Ta3Co2In3 [P-62m]; HSE06 hybrid DFT; D(E) averaged from about 0.2 eV below to about 0.2 eV above EF: 0.301 states/eV per atom; spin polarization near the Fermi level: 37.56 %; maximum local spin moment: 1.534 μ_B